{"compound": "H-saturated Si(100)-(2×1) dimer surface, one H per dimer atom", "system": "reaction Si-H* + AlMe3 → Si-AlMe2* + CH4 (ligand exchange on a hydrogen-ended surface), 1.18 nm² surface cell", "method": "ωB97M-V//r2SCAN+rVV10", "remark": "not checked against measurements", "adsorption energy before reaction (negative if bound) [eV]": -0.54, "reaction energy (from the separated reactants to the separated products) [eV]": -0.64, "reaction energy (from the separated reactants to the adsorbed products, before desorption) [eV]": -0.88, "desorption energy of the gaseous product [eV]": 0.24}
{"compound": "bare, unpassivated (-111) surface of the monoclinic polymorph of ZrO2", "system": "surface Zr atom (bonded to 6 O and H; 1.3 Å below the adsorbate-free surface's top heavy atom) beside intact adsorbed HfCp(NMe2)3, adsorbed at a surface density of 0.75 × 10¹⁴ per cm²", "method": "r2SCAN+rVV10", "shortest bond length Zr-O [Å]": 2.05, "longest bond length Zr-O [Å]": 2.25, "bond length Zr-H [Å]": 2.34}
{"compound": "InGaZnO4", "space_group": "P2/m", "system": "Al on Ga's site next to interstitial O, Ga and Zn ordered in rows, charge 0, Cs symmetry", "method": "PBEsol at r2SCAN's lattice", "bond length O-O (at the defect) [Å]": 1.444, "mean distance from Al to 5 O neighbours (for the defect's Al) [Å]": 1.853}
{"compound": "MoSi2", "space_group": "I4/mmm", "system": "Pt migration by the vacancy mechanism, on Mo's site, paired with a vacancy of Mo", "method": "RPBE on r2SCAN geometries", "remark": "not checked against measurements; may not be converged with the cell's size", "solute-vacancy binding energy (positive if they attract) [eV]": 0.28}